First-principles data

Calculations on a Zn atom (bonded to 4 O at 1.87 to 2.07 Å) in In-Zn-O in the amorphous phase (In:Zn at. ratio 1:3) (pristine, quenched model 4) with LAK on r²SCAN geometries (remark: such values missed their lab check; a learned potential made the glass) yield a ⁶⁷Zn quadrupolar coupling constant C_Q of -22.4 MHz.
Calculations on a Zn atom (bonded to 4 O at 1.89 to 1.96 Å) in InGaZnO₄ (amorphous, low density, 4.75 g/cm³) (pristine, quenched model 5) with r2SCAN (remark: such values missed their lab check; a learned potential made the glass) yield a ⁶⁷Zn quadrupolar coupling constant C_Q of 9.8 MHz and an EFG asymmetry parameter η of 0.42.
With r2SCAN, we obtain for a Zn atom (bonded to 4 O; 3.35 Å from the defect) at interstitial H (charge +1; as a hydroxyl; nearest metals Zn at 2.5 Å, Zn at 2.6 Å, In at 2.8 Å, Zn at 2.8 Å and Zn at 2.9 Å) in a-InGaZnO (In:Ga:Zn = 1:1:2) (remark: such values missed their lab check; a learned potential made the glass) a ⁶⁷Zn quadrupolar coupling constant C_Q of 26.1 MHz and an EFG asymmetry parameter η of 0.19.
With r2SCAN, we obtain for a Zn atom (bonded to 5 O at 1.98 to 2.29 Å) in a-InGaZnO (In:Ga:Zn = 5:1:6) (pristine, quenched model 3) (remark: such values missed their lab check; a learned potential made the glass) a ⁶⁷Zn quadrupolar coupling constant C_Q of 20.4 MHz and an EFG asymmetry parameter η of 0.86.
With HSE06 on r²SCAN geometries, we obtain for a Zn atom (bonded to 4 O at 1.93 to 2.17 Å) in Ga-Zn-O in the amorphous phase (Ga:Zn at. ratio 1:2) (pristine, quenched model 1) (remark: such values missed their lab check; a learned potential made the glass) a ⁶⁷Zn quadrupolar coupling constant C_Q of 36.2 MHz.
With r2SCAN, we obtain for a Zn atom (neighbours O at 1.87, 1.90, 1.96 and 2.28 Å; nearest metal Zn at 3.01 Å; 2.19 Å from the defect) at an O vacancy (charge +2; the missing O was bonded to 1 In, 1 Ga and 1 Zn; nearest metals Zn at 2.2 Å, In at 2.2 Å, Ga at 2.3 Å, Zn at 3.3 Å and In at 3.4 Å) in a-InGaZnO (In:Ga:Zn = 4:2:3) (remark: such values missed their lab check; a learned potential made the glass) a ⁶⁷Zn quadrupolar coupling constant C_Q of 42.1 MHz and an EFG asymmetry parameter η of 0.50.
With LAK on r²SCAN geometries, we obtain for a Zn atom (bonded to 4 O and 1 H; to 4 O without the defect; 1.89 Å from the defect) at an O vacancy holding two H (charge +2; as one H on metal and a hydroxyl; the missing O was bonded to 2 Ga and 1 Zn; nearest metals Ga at 1.8 Å, Zn at 1.9 Å, Ga at 2.0 Å, Ga at 3.2 Å and Ga at 3.4 Å) in a-InGaZnO (In:Ga:Zn = 1:1:4) (remark: such values missed their lab check; a learned potential made the glass) a ⁶⁷Zn quadrupolar coupling constant C_Q of -17.2 MHz.
With r2SCAN, we obtain for a Zn atom (bonded to 4 O; 2.54 Å from the defect) at interstitial H (charge -1; as a hydroxyl; nearest metals Zn at 2.2 Å, Ga at 2.3 Å, Zn at 2.5 Å, Zn at 2.6 Å and Zn at 2.7 Å) in Ga-Zn-O in the amorphous phase (Ga:Zn at. ratio 1:5) (remark: such values missed their lab check; a learned potential made the glass; metals trap two of the electrons, and in HSE06 such forms are almost never as stable as charge +1; includes a lasting rearrangement of the glass) a ⁶⁷Zn quadrupolar coupling constant C_Q of -29.4 MHz and an EFG asymmetry parameter η of 0.77.